Computed values

[r2SCAN+rVV10] C8H16Cl2O2Pt [C2/c]: electron effective mass along b = 7.3 m0, me* (26° from c*) = 22 m0
[r2SCAN+rVV10] PdS4Sb2 [P2_1/c]: conduction-band effective mass at 17° from the c axis = 0.51 m0, effective electron mass at 17° to the a* axis = 1.0 m0, electron effective mass along b = 1.3 m0